First-principles data

With optB86b-vdW on r2SCAN geometries, we obtain for Zr in solid solution in TaN (tantalum mononitride) [P-62m] (element-rich limits at μi = μi(pure element) or where a vacancy formation energy reaches zero, other compounds neglected) (remark: the same calculation in r2SCAN missed its lab check; may not be converged with the cell's size; this route is in doubt) a Ta-rich equilibrium activation enthalpy of diffusion via V_Ta, with its most stable site as the zero of energy of 6.55 eV and a Q (V_Ta mechanism, equilibrium, N-rich, from the most stable site) of 3.87 eV. Calculations on Sc in solid solution in TaSi2 (tantalum disilicide) [P6222] (element-rich limits at μi = μi(pure element) or where a vacancy formation energy reaches zero, other compounds neglected) with r2SCAN (remark: this method missed its lab check; this route is in doubt) yield a Ta-rich equilibrium activation enthalpy of diffusion via V_Ta, with its most stable site as the zero of energy of 9.11 eV and a Q (V_Ta mechanism, equilibrium, Si-rich, from the most stable site) of 7.73 eV.